DFT results

[r2SCAN meta-GGA] Ga1 I1 Y1 [P3̄m1]: calculated bandgap = 0.00 eV
[DFT (PBEsol)] Hf2 N5 Nb1 Ti2 [R3̄m], +2.4% biaxial strain in the (0001) plane: cell volume per atom = 10.7 Å^3/atom